Calculated properties

Task: estimate the DFT (r2SCAN) result for Sr2PtAs [Fm-3m, cubic].
Answer: volume 25.9 Å³ per atom

Q: What does DD-r²SCANH with spin-orbit coupling give for Pb4AlSb3O13 [R3m]?
A: The excess of the least direct gap over the band gap by DD-r2SCANH is 0.75 eV.

Task: estimate the hybrid DFT (HSE06) result for Sr2(CO3)F2 [Cm, monoclinic].
Answer: calculated least direct gap 6.82 eV

Q: What does DFT (PBE) give for Mo3Sb [Pm-3n, cubic]?
A: The net magnetic moment is 0.00 μB per atom.